Task: estimate the DFT-HSE06 result for Fe on Mo's site in 3R-MoS2 (R3m) (remark: less sure for a partly filled d or f shell; a charge may not be stable; this method missed its lab check).
Answer: (1-/3-) thermodynamic transition level below the conduction band edge 0.20 eV

Q: What does B2GP-PLYP-D3(BJ)//ωB97X-D3(BJ) give for the gas-phase dissociative electron attachment e⁻ + MgCp(tBu) → Mg(tBu)⁻ + Cp (remark: not checked against measurements)?
A: The thermodynamic energy threshold E_thr at 0 K is 2.66 eV.

Task: estimate the RPBE//r2SCAN+rVV10 result for the reaction InCH3(g) → InCH3* (adsorption of a growth species) on H-covered InN(0001)-2×2 with N adatoms (1.30 nm² cell) (remark: not checked against measurements; a bond of the slab itself opens).
Answer: energy change on adsorption ΔE -1.26 eV

Task: estimate the r2SCAN+rVV10 result for the etch step (*Si)2(*SiCl)SnCl + Cl(g) → (*Si)2SnCl2 + *SiCl• (Cl• breaking the Sn-Si dimer bond, from the Sn side; Sn in place of the reacting Si atom) on Si(100)-(2×1), with one Cl on each dimer atom (1.18 nm² cell) (remark: without the halogen atom's spin-orbit coupling).
Answer: ZPE contribution to the adsorption energy of the unreacted adsorbed state 0.01 eV

Q: What does DFT-r2SCAN give for the zinc–hydrogen complex (Zn_Al–H_i) in α-Al2O3 (in its lowest form at each charge) (remark: the supercell may bias an open shell's anisotropy; not checked against measurements)?
A: The lowest principal value of the force dipole tensor at defect charge q = +2, Fermi level at the top of the valence band (positive when it dilates the crystal) is 10.9 eV, the intermediate principal component of the defect elastic dipole in charge state +2, Fermi energy at the valence-band maximum, positive for a defect that expands the host is 14.0 eV and the elastic dipole tensor, max. principal value (q = +2, EF at VBM, > 0 for expansion) is 24.8 eV.

Task: estimate the PBEsol ΔSCF on r2SCAN+rVV10 geometries result for a C atom (in C4H10GaO3; bonded to 2 H, C and Ga; one of 2 alike) of the adsorbed product of the step O-GaEt2* + O3 → O-GaEt(CH2CH2-OOOH)* (earlier: GaEt3 binds at O-H and loses Et as C2H6) on (101)-oriented α-cristobalite SiO2 with a single-silanol surface concentration of 4.9 × 10¹⁴ cm⁻² (coverage 0.61 per nm²) (remark: not checked against measurements; the product may have lower forms).
Answer: ΔBE(C 1s) relative to C bonded to 2 H, C and Ga in gaseous GaEt3 -0.14 eV

Task: estimate the rev-vdW-DF2 result for an ordered monolayer of the silanetriol C11H24O3Si (O-H* + R-Si(OH)3 → O-Si(OH)2R* + H2O, R = undec-10-enyl) on 4H-SiC(0001), with one OH on each top Si atom (4.07 molecules per nm², 1 per cell) (remark: this kind of calculation missed its lab check; on the hexagonally stacked one of this polytype's two terraces; the silanes aren't cross-linked).
Answer: film thickness from the topmost atom of the uncoated substrate to the topmost atom of the monolayer, ignoring hydrogen 12.5 Å

Q: What does DFT-r2SCAN give for Re migration by the vacancy mechanism in Ta2C (P-3m1) (on Ta's site, paired with a vacancy of Ta) (remark: a structure wasn't relaxed in its final electronic state)?
A: The μ(Re) in the lowest-energy state is 0 Bohr magnetons, the relaxation volume in the lowest-energy state is -5.9 Å3 and the shortest Re-C distance in the lowest-energy state is 2.10 Å.

Task: estimate the RPBE on rescaled r2SCAN geometries result for an unsupported 0.42-nm-thick nanosheet with (110) faces, made of ZrAl3 (I4/mmm) (D023 structure, 3 atomic layers, both faces Al-terminated) (remark: this method missed its lab check on elements' work functions; partly reconstructed from the ideal cut).
Answer: workfunction ϕ 4.22 eV

Task: estimate the DFT-HSE06 result for the hafnium–vacancy complex (Hf_Y–V_O) in cubic Y2O3 (Ia-3) (charge 0, spin 1/2, on the Y site with 6 O at a mean 2.28 Å, about C1 symmetry, nucleus: O with 4 Y at 2.23 to 2.31 Å, 2.31 Å from the atom with the most spin).
Answer: ¹⁷O A_iso -12.1 MHz, electron–nuclear dipolar coupling constant T for ¹⁷O (A∥ = A_iso + 2T) -3.13 MHz, ¹⁷O quadrupolar coupling constant CQ -1.09 MHz, ηQ 0.22, local spin population from Voronoi analysis 0.062 electrons and PAW-sphere s spin population of the atom 0.001 electrons

Task: estimate the DFT-HSE06 result for Be on C's site next to Mg on C's site in C (Fd-3m) (charge 0, spin 1, about C3v symmetry, nucleus: Be with 6 C at 1.63 to 1.89 Å and 1 Mg at 1.90 Å, part of the defect, 3.47 Å from the atom with the most spin).
Answer: net p-electron spin within the atom's projector augmented-wave sphere 0.005 electrons

Q: What does DFT-HSE06 give for an O atom (bonded to 2 Si at 1.61 to 1.62 Å with an angle of 132°; 4.5 Å from the defect's centre; 0.5 Å into the amorphous SiO2 from the interface) at In on Si's site with added H (charge 0; 3.2 Å into the Si from the interface) in a stack of (001)Si/SiO2 structure (remark: one small model of the interface)?
A: The q_IAO(O) in the ground state is -0.90 e.

Q: What does PBEsol on r2SCAN geometries give for Ga at an Pd site in a-Pd80Si20 (mean over sites) (remark: not checked against measurements; a learned potential made the glass)?
A: The substitutional formation energy referenced to bulk Ga and bulk Pd is -0.35 eV.

Q: What does HSE06 ΔSCF on r2SCAN geometries give for a substitutional phosphorus impurity at the sulfur site (P_S) in zinc-blende ZnS (F-43m) (charge +3, atom: S with 1 P at 2.17 Å and 3 Zn at 2.31 to 2.53 Å, 2.2 Å from the defect) (remark: such values missed their lab check, which had only other elements)?
A: The binding-energy shift of the S 2p photoemission peak from its position in the defect-free material is 2.17 eV.

Q: What does ωB97M-V/SMD//B3LYP-D4 give for the fourth intermediate in the aqueous cleavage of the Si-N bond of SiF3-NHSiH3 (a cluster model of silicon nitride) by HF2⁻ with NH4⁺ (3 further explicit waters, etchant at 1 mol/L, its parts already together, associative path; at this point: adduct)?
A: The Si(central)–N(leaving) Wiberg index is 0.42, the central Si atomic charge (IAO) is 1.96 e, the leaving-nitrogen IAO charge is -0.94 e and the Wiberg bond index of the newly formed Si–O bond is 0.52.

Task: estimate the r2SCAN + one-dimensional multiphonon theory with HSE06 coupling result for antisite gallium on the arsenic sublattice (Ga_As) in zinc-blende GaAs (F-43m) (net spin 1 μB at charge -1 and 0 μB at charge -2) (remark: such values missed their lab check badly, and real capture can be far faster).
Answer: σn (direct multiphonon, 300 K, q = -1) 2.6e-18 cm²

Q: What does optB88-vdW//rev-vdW-DF2 give for SiH2I2* dissociation to SiH2I* + I* over I-precovered (5.6 nm⁻²), Si-terminated tetragonal WSi2(112) (1.24 nm² cell) (remark: the same calculation in rev-vdW-DF2 missed its lab check on clean surfaces' barriers; the surface itself rearranges; the layer has a lower arrangement that the search missed; the layer rearranges into a higher form than its reference, and a lower one may exist; may include a further rebuilding of the surface)?
A: The activation barrier relative to the adsorbed reactant is 1.96 eV.

Task: estimate the RPBE on r2SCAN geometries result for beryllium interstitial in amorphous Zr41Si11N48 (relaxed from the largest voids, mean over sites) (remark: the same calculation in r2SCAN missed its lab check; a learned potential made the glass; the glass settled further at some sites; single hops understate the barrier to diffusion).
Answer: Em of the easiest single hop 1.07 eV and saddle-point energy of the lowest-barrier hop relative to bulk Be 0.92 eV

Task: estimate the DFT-HSE06 result for the sodium–scandium complex (Na_Sr–Sc_Ti) in tetragonal TiSrO3 (I4/mcm) (charge -1, spin 1/2, about C1 symmetry, nucleus: O with 2 Ti at 1.92 to 2.01 Å and 2 Sr at 2.65 to 2.71 Å, 2.7 Å from the atom with the most spin) (remark: this charge is never the stable one; some of the distortion may be the host's own).
Answer: smallest-magnitude principal value of the ¹⁷O hyperfine tensor 0.84 MHz, ¹⁷O A-tensor eigenvalue of intermediate magnitude 1.13 MHz, principal component of A(¹⁷O) with the largest absolute value -19.1 MHz and core spin-polarisation contribution to A_iso(¹⁷O) 5.62 MHz

Task: estimate the DFT-r2SCAN result for the recoil ejection of F from the surface of initially bare Cu(111), then modified (added F: 9.1 per nm²) (kick along the outward normal to the F atom, which has 3 F-Cu bonds to the surface and is outermost, 0.66 nm² cell at 0 K) (remark: this method missed its lab check on differences between elements' cohesive energies).
Answer: unrelaxed removal energy of neutral F (all atoms fixed) 3.77 eV

Task: estimate the binary-encounter-Bethe (BEB) theory on Hartree-Fock orbitals with an ωB97M-V threshold result for gaseous RuOCl2 (name: dichlorooxoruthenium) (remark: not checked against measurements; a ground state's spin is unsure).
Answer: kiz (Maxwellian, Te = 2 eV) 1.8e-16 m³/s

Q: What does RPBE on r2SCAN geometries give for vacancy-assisted chromium migration in AlRh (Pm-3m) (on Al's site, paired with a vacancy of Al) (remark: not checked against measurements)?
A: The solute–vacancy binding enthalpy at 0 K (positive when the pair is bound) is -0.05 eV.

Q: What does PBEsol on HSE06 geometries give for the indium–vacancy complex (In_Ge–V_Ge) in diamond-cubic Ge (at the measured lattice, charge -2, spin 1/2, about C2h symmetry, nucleus: Ge with 4 Ge at 2.44 to 2.45 Å, 4.13 Å from the atom with the most spin, mean of 4 alike, the higher in isotropic coupling's size of 2 such) (remark: probably depends on the cell's size; sensitive to the k-mesh)?
A: The local spin population from Voronoi analysis is 0.014 electrons.

Q: What does DFT-r2SCAN give for an O atom (bonded to 1 In and 2 Ga; 3.24 Å from the defect) at an O vacancy (charge +2; the missing O was bonded to 3 In; nearest metals In at 2.3 Å, In at 2.6 Å, Ga at 2.9 Å, In at 3.3 Å and Ga at 3.4 Å) in amorphous ternary oxide containing indium and gallium in a mole ratio of 2 to 1 (remark: such values missed their lab check; a learned potential made the glass)?
A: The ¹⁷O quadrupole coupling C_Q (eQV_zz/h) is 5.77 MHz and the asymmetry parameter η of the electric field gradient tensor is 0.58.